{"formula": "stannite Cu2ZnSiS4", "sg": "I-42m, tetragonal", "case": "n-type carriers", "xc": "r²SCAN + spin-orbit coupling", "highest power factor over relaxation time (with a coefficient of at least 100 microvolt per K, 300 K) [×10¹⁰ W/(m K² s)]": 2.0, "highest power factor over relaxation time (with a coefficient of at least 100 microvolt per K, 600 K) [×10¹⁰ W/(m K² s)]": 10}
{"formula": "La2Zr2O7", "sg": "C2/m, monoclinic", "case": "n-type carriers", "xc": "r²SCAN + spin-orbit coupling", "highest power factor over relaxation time (300 K) [×10¹⁰ W/(m K² s)]": 3.0, "highest power factor over relaxation time (600 K) [×10¹⁰ W/(m K² s)]": 8.2, "highest power factor over relaxation time (900 K) [×10¹⁰ W/(m K² s)]": 14}
{"formula": "Tl4V2O7", "sg": "P-3m1", "case": "electrons", "xc": "r²SCAN + spin-orbit coupling", "highest power factor over relaxation time (300 K) [×10¹⁰ W/(m K² s)]": 6.0, "highest power factor over relaxation time (600 K) [×10¹⁰ W/(m K² s)]": 11, "highest power factor over relaxation time (900 K) [×10¹⁰ W/(m K² s)]": 15}
{"formula": "MgSiP2", "sg": "Pna21", "case": "electrons", "xc": "HSE06 + spin-orbit coupling", "highest power factor over relaxation time (300 K) [×10¹⁰ W/(m K² s)]": 29, "highest power factor over relaxation time (600 K) [×10¹⁰ W/(m K² s)]": 61, "highest power factor over relaxation time (900 K) [×10¹⁰ W/(m K² s)]": 80}